First-principles data

Formula  Space group  System  Method  Remark  Surface energy [J/m²]
Ba2LaRh(101) slab  P4/nmm, no. 129  8.0-Å-thick slab  SOGGA  doubtful: it includes the strain energy of another functional's geometry  0.61